First-principles data

A neutral H vacancy (site 1 of 4) in ZnN2H4Te (P21) (32-atom cell, from the pure elements) was studied in optB88-vdW (remark: doubtful: it includes the strain energy of another functional's geometry), where its ΔE_f equals 1.7 eV.
Within r2SCAN+SOC, a neutral tungsten self-interstitial in WTi2SnS8 (tungsten titanium tin sulfide) (#12) (36-atom cell, chemical potentials of the pure elements) (remark: doubtful: it includes the strain energy of another functional's geometry) is found to have a ΔE_f of 0.9 eV.
A sulfur atom occupying an oxygen lattice site in ScOF (#92) (substitution level 1/16) was studied in DFT (PBEsol) (remark: doubtful: the cell isn't fully relaxed), where its theoretical width of the largest electronic gap close to E_F equals 3.127 eV and its theoretical ε(lowest unoccupied) − ε(highest occupied) equals 3.127 eV.
A neutral silicon antisite on the tin site (next to 1 Si and 3 Sn) in Sn2GeSi (#186) (32-atom cell, chemical potentials of the pure elements) was studied in hybrid DFT (HSE06) (remark: doubtful: it includes the strain energy of another functional's geometry), where its ΔE_f equals -0.1 eV.